First-principles data

Al substituting for Ge (site 1 of 2) in MgZnGe2O6 (R3) (1 in 8) was studied in DFT-LDA, where its lattice constant a equals 4.922 Å, its lattice constant c equals 13.59 Å, its mean distance from the doped site to its 6 nearest neighbours equals 1.902 Å and its change in volume per atom equals -0.594 %.
Within DFT (PBE), SnPb4MgS6 (No. 10) is found to have a lattice constant a of 7.176 Å, a lattice constant b of 4.133 Å, a lattice constant c of 10.18 Å, a density of 6.405 g/cm³, a mean distance to the nearest neighbour of 2.841 Å and a β of the conventional cell of 90.20 °.